AlAu₂Ba₆ (space group Fmmm), (100) surface, 11.4 Å film | HISS (remark: doubtful: it includes the strain energy of another functional's geometry) | surface energy γ 0.36 J/m^2